First-principles data

- 2H-molybdenum ditelluride (space group P6_3/mmc, no. 194), indium-on-molybdenum substitution: r2SCAN+rVV10 with HSE06 band edges (remark: a charge may not be stable; a further charge may be stable; this method missed its lab check) lowest stable charge -2 e
- monoclinic zirconium dioxide, copper-on-zirconium substitution: HSE06 (remark: a further charge may be stable; this method missed its lab check) lowest stable charge -3 e
- beta-gallium(III) oxide (space group C2/m, no. 12), potassium-on-gallium substitution, on the 4i site with 6 O neighbours at a mean 2.00 Å: DD-RSH-CAM (remark: a lower state may be missing; a further charge may be stable) lowest stable charge -2 e
- HfO2 (space group Pca21), interstitial Si: DD-RSH-CAM (remark: a lower state may be missing; the guest may have taken a host atom's site; a further charge may be stable; this method missed its lab check) lowest stable charge -4 e
- zinc-blende gallium antimonide (space group F-43m, no. 216), tungsten interstitial: HSE06 (remark: a lower state may be missing; a further charge may be stable; this method missed its lab check) lowest stable charge 0.00 e